DFT results

compound; symmetry; theory; largest spin moment within a sphere [μB]
TiInCs2I6; C2/m; r2SCAN+U+rVV10; 1.00
Rb2VCl4F; P4/mmm; r2SCAN+U+rVV10; 1.55
FeNiCu; P4/nmm; r²SCAN; 2.91
Ti2MnGeO6; R3; r2SCAN+U; 4.20